Simulation summary

Compound & Symmetry & Case & Theory & Remark & Result \\
\hline
TiTa$_{3}$ & Immm & start: r²SCAN & G0W0 from r2SCAN & - & τ$_{e}$ at 2 eV (G₀W₀) 4.3 fs; electron inelastic mean free path λ at 2 eV in the G0W0 approximation 2.6 nm; hot-hole lifetime at 2 eV (G0W0) 2.3 fs; hot-hole inelastic mean free path λ$_{h}$ at 2 eV from one-shot GW 1.0 nm; electron inelastic mean free path λ at 5 eV in the G0W0 approximation 0.5 nm \\
SnGeTe$_{3}$ & P$\bar{3}$1m & (0001) slab & r2SCAN+rVV10 & - & surface energy σ 0.2 J/m^2 \\
Ba$_{3}$Zn$_{2}$P$_{4}$ & C2/m & - & r2SCAN & without scattering by electrons & a-axis lattice thermal conductivity at room temperature (r2SCAN, phonon BTE) 1.89 W/m·K; component of the lattice thermal conductivity tensor along b at room temperature (DFT-r2SCAN, BTE) 2.47 W/m·K; κ$_{ph}$ ∥ c (300 K, BTE, r2SCAN) 1.73 W/m·K; κ$_{L}$ (avg., isotopically pure, 300 K, r2SCAN-BTE) 2.07 W/m·K; max. principal κ$_{L}$ (300 K, BTE, r2SCAN) 2.47 W/m·K \\
orthorhombic CrVO4 & Cmcm & temperature: 300, grain: 50 & Boltzmann equation in PET-OMat, on a structure that the potential relaxed and DFT didn't & - & mean relative phonon linewidth at room temperature (BTE, machine-learning potential) 0.71 %; wave-like tunneling fraction of κ$_{L}$ at room temperature from the Boltzmann transport equation with a machine learning potential 0.99 %; fractional four-phonon scattering rate Γ$_{4}$/Γ$_{tot}$ of heat-carrying phonons at room temperature from the Boltzmann transport equation (BTE) using an ML interatomic potential 4.1 %; cutoff MFP giving half of the total lattice thermal conductivity at room temperature by the BTE with a machine-learned force field 57.4 nm \\
NaSi$_{2}$N$_{3}$ & Cmc2$_{1}$ & (010) slab & r2SCAN+rVV10 & - & surface energy σ 2.0 J/m^2 \\
Sr$_{3}$Sn$_{5}$O$_{12}$ & Ia$\bar{3}$d & - & r2SCAN & - & reflectivity difference ΔR between polarisations at λ = 633 nm 0 points; mean interband contribution to Im ε between 800 and 2500 nm 2.5; volume-normalized absorption cross-section of a small spherical particle in water, averaged over λ = 700–1350 nm 25.2 μm² per μm³; volume-normalized absorption cross-section of a small spherical particle in water, averaged over λ = 400–700 nm 1.9 μm² per μm³ \\
LiTa$_{3}$O$_{8}$ & P2$_{1}$/c & (001) slab & r2SCAN & - & surface energy σ 0.9 J/m^2 \\
Ca2In2SeS4 & P-3m1 & - & r2SCAN+rVV10 & - & shear elastic modulus 17 GPa; E-modulus 46 GPa \\
MgIn$_{2}$S$_{4}$ & Fd$\bar{3}$m & temperature: 600, doping: 19 & r2SCAN with spin-orbit coupling & - & transport effective mass at an electron density of 10¹⁹ cm⁻³ and 600 K 0.41 mₑ; (S²σ)_max for electron doping (CRTA, τ = 10 fs, T = 600 K) 22.3 μW/(cm K²); best-axis power factor S²σ at optimal electron doping at 600 K for a relaxation time of 10 fs 22.3 μW/(cm K²); hole conductivity effective mass at 600 K and a carrier concentration of 10¹⁹ cm⁻³ 2.61 mₑ; (S²σ)_max for hole doping (CRTA, τ = 10 fs, T = 600 K) 59.6 μW/(cm K²); (S²σ)_max for hole doping along the highest-PF axis (CRTA, τ = 10 fs, T = 600 K) 59.6 μW/(cm K²) \\
Ta$_{2}$O$_{3}$(TeO$_{3}$)$_{2}$ & P2$_{1}$/c & - & r2SCAN+rVV10 & - & shear elastic modulus 35 GPa; E-modulus 86 GPa \\
CaPr$_{2}$Cu$_{4}$P$_{4}$ & C2/m & - & r2SCAN & 4f moments left out & total magnetic moment per atom 0.0 Bohr magnetons per atom \\
RbNbTeO$_{6}$ & Imma & - & r2SCAN & - & total magnetic moment per atom 0.0 Bohr magnetons per atom \\
NbWSe$_{4}$ & Pmmn & - & rev-vdW-DF2 & - & total magnetic moment per atom 0.0 Bohr magnetons per atom \\
TiS$_{5}$ & Cmcm & - & rev-vdW-DF2 & - & total magnetic moment per atom 0.0 Bohr magnetons per atom \\
Ca$_{2}$RhAl$_{3}$ & P6$_{3}$/mmc & - & r2SCAN & - & r2SCAN London penetration depth λ$_{L}$ in the clean limit, including any SOC correction 62 nm; clean-limit coherence length (r2SCAN, with any SOC correction) 2753 nm; twice the first moment of the Eliashberg function α²F(ω) 211.1 meV²; α²F-weighted log-average phonon energy from r2SCAN, including any correction for SOC 20.9 meV \\
BaPb(BO3)2 & R-3 & - & r2SCAN & - & volume 14 Å3/atom \\
Rb$_{4}$As$_{3}$ & Cmcm & - & r2SCAN+rVV10 & - & largest atomic magnetic moment 0.12 μB; magnetization 0.00 T; energetic preference for ferromagnetism over the lowest-lying alternative ordering -13 meV per magnetic atom \\
Ca$_{2}$Pd$_{2}$Bi & Immm & (011) slab & r2SCAN & - & surface energy σ 0.9 J/m^2 \\
Ca$_{4}$HfO$_{6}$ & R$\bar{3}$c & - & r2SCAN & - & shear elastic modulus 47 GPa; E-modulus 122 GPa \\
Sc$_{2}$NiAs & P2$_{1}$/m & gap: HSE06, wavelength: 193, period: 100, width: 30, height: 150 & Meep, on PBEsol & - & WGP extinction ratio at 193 nm 19.8 dB; transmittance of the wire-grid polariser at a wavelength of 193 nm 28 % \\
PaN & Fm$\bar{3}$m & - & r2SCAN+rVV10 & - & total magnetic moment per atom 0.0 Bohr magnetons per atom \\
Y$_{4}$CoCu$_{3}$ & Pmm2 & - & r2SCAN, from the optical spectrum & - & intraband plasma energy ħω_p 3.16 eV \\
Ba$_{3}$Mo$_{2}$O$_{9}$ & C2/c & - & HSE06 & - & static k value 44 \\
Sb4S3 & Pnma & - & HSE06+D3 & relaxed again to an a axis 6% shorter than its try's, with a line 95% as strong at 280 cm⁻¹ & frequency of the most intense IR-active phonon with the HSE06 hybrid functional 336 1/cm \\
Ca3AuGe3 & C2/m & - & r2SCAN & - & bulk modulus 56 GPa \\
ZnBeTe$_{2}$ & I$\bar{4}$2d & - & HSE06 & - & volume 25 Å3/atom \\
ScMn$_{2}$Al$_{5}$ & I4/mmm & - & r2SCAN & - & shear elastic modulus 83 GPa; E-modulus 188 GPa \\
Mo2TcSe4 & P-1, #2 & - & Boltzmann equation in r2SCAN+rVV10 & - & wave-like tunneling fraction of the lattice thermal conductivity at room temperature from the Boltzmann transport equation with r2SCAN 0.96 %; ⟨Γ/ω⟩ (phonon BTE, r2SCAN, 300 K) 0.74 % \\
TlGeS & R$\bar{3}$m & - & HSE06 with spin-orbit coupling & - & E$_{inv}$ (HSE06, negative for inverted bands) -0.14 eV \\
MgGa$_{2}$SnN$_{4}$ & I$\bar{4}$2m & - & a model fitted to full electron-phonon transport (PBEsol, on bands fitted to HSE06's) & - & optimal orientation-averaged n-type S²σ from a model fitted to full e-ph matrix elements 17 μW/(cm K²) \\
RbAu$_{5}$ & P6/mmm & - & r2SCAN & - & E$_{f}$ -0.2 eV per atom \\
Pt3In7 & Im-3m & - & r2SCAN & - & bulk modulus 103 GPa \\